DFT results

NpRu2 (space group Fd-3m), 99Ru Mössbauer spectrum / DFT (r2SCAN) / Ru isomer shift δ (vs. Ru metal) 0.16 mm/s / quadrupolar coupling constant at the Ru nucleus -0.53 mm/s / EFG Vzz (Ru) -6.80 ×10²¹ V/m² / asymmetry parameter of the electric field gradient at Ru 0.00
LiSr2RuO6 (space group P2_1/c), 99Ru Mössbauer spectroscopy / DFT (r2SCAN) / Ru isomer shift δ (vs. Ru metal) 0.60 mm/s / quadrupolar coupling constant at the Ru nucleus -0.03 mm/s